Calculated properties

[TASK] ZrMo2O8 [C2/m], -1.6% uniaxial strain along [001]: directional harmonic mean hole mass ⟨1/m_h*⟩⁻¹ = 2.435 m0
[MACE-MPA-0 (machine-learned potential)] MoNiTi2 [P4/mmm, tetragonal]: shear modulus (VRH average) = 42.63 GPa, Hill-averaged Young's modulus = 115.9 GPa, C11 = 223.0 GPa, C12 = 115.5 GPa, C13 = 91.12 GPa, C33 = 202.0 GPa
[HSE06] Cd2Pb3SnS6 [P3m1]: calculated E_g (direct) = 0.854 eV
[PBEsol] MoN2Ta3 [P3m1, trigonal], ε_biax = +3% in the (0001) plane, all other strains zero: calculated VBM–CBM gap = 0.00 eV
[PBEsol] Bi2FeO6Ru [P4/mmm, tetragonal], at 5 GPa: V/N = 11.5 Å³ per atom
[r2SCAN] Ag2PbS4Sn [Imma, orthorhombic]: E_f = -0.34 eV/atom
[SevenNet-0 (machine-learned potential)] Zr6PdBi2 [P-62m]: V/N = 23.1 Å³ per atom
[PET-OMAD-S (machine-learned potential)] AlIn4P2Sb3 [C2, monoclinic]: θ_D^el = 231.1 K
[r2SCAN] Al2GaN4Y [Cmmm, orthorhombic], same cell size and shape as ScAl2GaN4 (remark: doubtful): directional harmonic mean hole mass ⟨1/m_h*⟩⁻¹ = 0.641 m0
[PET-OMAD-S (machine-learned potential)] L12 LaPd3 [Pm-3m]: polycrystalline longitudinal sound velocity = 5.987 km s⁻¹, transverse acoustic velocity v_T in polycrystalline form = 3.254 km s⁻¹, θ_D^el = 415.5 K
[SCAN+rVV10] CdMgSe3Zn [P6_3mc, hexagonal]: directional harmonic mean hole mass ⟨1/m_h*⟩⁻¹ = 0.493 m0
[r2SCAN] Mg3Cd2ZnTe6 [P3m1]: directional harmonic mean hole mass ⟨1/m_h*⟩⁻¹ = 0.393 m0, shear modulus (VRH average) = 14.57 GPa, Hill-averaged Young's modulus = 38.99 GPa, C11 = 60.14 GPa, C12 = 31.86 GPa